Sb3Se2 (space group I4/mmm)
functional: rVV10
density: 6.227 g/cm³
mean distance to the nearest neighbour: 2.987 Å
lattice constant a: 3.942 Å
lattice constant c: 17.96 Å
mean distance from the Sb site to its first shell of neighbours: 3.489 Å

AlGa2ScSb4 (space group C2/m, monoclinic)
functional: r2SCAN meta-GGA
density: 5.944 g/cm³
mean distance to the nearest neighbour: 2.859 Å
lattice constant a: 14.81 Å
lattice constant b: 4.076 Å
lattice constant c: 7.365 Å
β of the conventional cell: 118.7 °

Ba2AuAs (space group Fm-3m)
functional: r2SCAN meta-GGA
density: 7.149 g/cm³
mean distance to the nearest neighbour: 3.455 Å
lattice constant a: 7.978 Å
mean distance from the Ba site to its 8 nearest neighbours: 3.455 Å

ordered Rb0.5K1.5Se (space group P-4m2, tetragonal)
functional: r2SCAN meta-GGA
density: 2.541 g/cm³
mean distance to the nearest neighbour: 3.360 Å
lattice constant a: 5.504 Å
lattice constant c: 7.782 Å
mean distance from the Se site to its 8 nearest neighbours: 3.370 Å

Ba3STe2 (space group P-3m1, trigonal)
functional: r2SCAN meta-GGA
density: 4.831 g/cm³
mean distance to the nearest neighbour: 3.391 Å
lattice constant a: 4.829 Å
lattice constant c: 11.90 Å
mean distance from the Ba site to its 6 nearest neighbours: 3.424 Å

Cr4MnCaSe8 (space group F-43m, cubic)
functional: r2SCAN meta-GGA
density: 4.823 g/cm³
mean distance to the nearest neighbour: 2.555 Å
lattice constant a: 10.88 Å
mean distance from the Ca site to its 4 nearest neighbours: 2.694 Å

TaCuNa2S4 (space group I-42m, tetragonal)
functional: HSE06 hybrid DFT
density: 3.561 g/cm³
mean distance to the nearest neighbour: 2.409 Å
lattice constant a: 5.533 Å
lattice constant c: 12.76 Å
mean distance from the Ta site to its 4 nearest neighbours: 2.282 Å

NbZr (space group P4/nmm, tetragonal)
functional: r2SCAN meta-GGA
density: 7.419 g/cm³
mean distance to the nearest neighbour: 2.901 Å
lattice constant a: 3.377 Å
lattice constant c: 7.226 Å
mean distance from the Nb site to its 13 nearest neighbours: 3.076 Å

NbTaMoC3 (space group P4mm, tetragonal)
functional: r2SCAN meta-GGA
density: 10.29 g/cm³
mean distance to the nearest neighbour: 2.193 Å
lattice constant a: 3.137 Å
lattice constant c: 13.30 Å
mean distance from the Mo site to its 6 nearest neighbours: 2.209 Å

Pt2Y2La2O (space group I4/mmm, tetragonal)
functional: r2SCAN meta-GGA
density: 8.804 g/cm³
mean distance to the nearest neighbour: 2.581 Å
lattice constant a: 4.707 Å
lattice constant c: 14.68 Å
mean distance from the Pt site to its 9 nearest neighbours: 3.166 Å

CdK2O2 (space group I4/mmm, tetragonal)
functional: HSE06 hybrid DFT
density: 3.372 g/cm³
mean distance to the nearest neighbour: 2.254 Å
lattice constant a: 3.925 Å
lattice constant c: 14.23 Å
mean distance from the K site to its 5 nearest neighbours: 2.792 Å

PdCu5Ir4 (space group P2/m, monoclinic)
functional: r2SCAN meta-GGA
density: 15.07 g/cm³
mean distance to the nearest neighbour: 2.594 Å
lattice constant a: 4.626 Å
lattice constant b: 2.686 Å
lattice constant c: 10.69 Å
β of the conventional cell: 98.02 °

post-perovskite MgGeO3
functional: r2SCAN meta-GGA
density: 5.294 g/cm³
mean distance to the nearest neighbour: 1.930 Å
lattice constant a: 2.810 Å
lattice constant b: 9.335 Å
lattice constant c: 6.931 Å
mean distance from Ge to its 6 nearest neighbours: 1.908 Å
measured: MgGeO3 (ilmenite, R-3): density = 4.97 g/cm³

AlPS3 (space group C2/m, monoclinic)
functional: r²SCAN+D3(BJ)
density: 2.309 g/cm³
mean distance to the nearest neighbour: 2.213 Å
lattice constant a: 16.49 Å
lattice constant b: 3.260 Å
lattice constant c: 9.515 Å
β of the conventional cell: 119.9 °

VMg4PAs6 (space group Cm, monoclinic)
functional: r2SCAN meta-GGA
density: 3.520 g/cm³
mean distance to the nearest neighbour: 2.401 Å
lattice constant a: 7.165 Å
lattice constant b: 12.29 Å
lattice constant c: 6.735 Å
β of the conventional cell: 90.74 °

ordered Mg0.2Hg0.4Zn0.4Se (space group Imm2, orthorhombic)
functional: HSE06 hybrid DFT
density: 6.023 g/cm³
mean distance to the nearest neighbour: 2.557 Å
lattice constant a: 4.186 Å
lattice constant b: 4.191 Å
lattice constant c: 29.89 Å
mean distance from the Se site to its 4 nearest neighbours: 2.575 Å